First-principles data

Compound  Space group  Theory  Lowest optical phonon frequency at Γ (imaginary shown as negative) [cm^-1]
V2CPb  P63/mmc  DFT (PBEsol)  47.75